First-principles data

| formula | space group | functional | remark | highest zone-center phonon frequency [cm⁻¹] |
|---|---|---|---|---|
| Sn2Ge3C | P3m1 | MACE-MPA-0 (machine-learned potential) | without LO-TO splitting | 463 |
| Sr<sub>2</sub>GeO<sub>4</sub> | Ama2 | r2SCAN+D3(BJ) | without LO-TO splitting | 751 |